Computed values

When Si3C5 in P-43m is calculated with LDA, the calculated minimum direct band gap is 1.410 eV.
When monoclinic ScSb$_{3}$Se$_{2}$Te$_{4}$ in Pm, monoclinic is calculated with r²SCAN+rVV10 (remark: doubtful: it includes the strain energy of another functional's geometry), the enthalpy of formation is -0.55 eV per atom.
When CdSe (P63mc) is measured, the band gap is 1.7 eV (bulk). When cadmoselite (cadmium selenide) is calculated with WC, the calculated VBM–CBM gap is 0.50 eV.
When trigonal TiNbAlC in P-3m1, trigonal (-0.75% isotropic strain within the (0001) plane) is calculated with PBEsol, the lattice constant a is 3.040 Å, the cell parameter along the c axis is 13.83 Å, the calculated density is 5.391 g/cm3, the mean NN distance is 2.308 Å, the smallest first-neighbour distance of titanium is 2.093 Å and the longest Ti bond length in the first coordination shell is 2.093 Å.